MgSc2HfO6 [R3]
functional: PBEsol
Voigt–Reuss–Hill shear modulus: 80.42 GPa
VRH Young's modulus: 208.6 GPa
C11: 304.7 GPa
C12: 145.4 GPa
C13: 102.9 GPa